{"formula": "Ge at the (11-21)[1-100] symmetric tilt grain boundary of hcp Ru", "case": "Ru substitutional site, 1.9 Å off the boundary plane, 1 solute/0.84 nm²", "xc": "r²SCAN", "remark": "this method missed its lab check", "solute segregation energy, referenced to a substitutional site in bulk Ru (negative values favour segregation) [eV]": -0.38}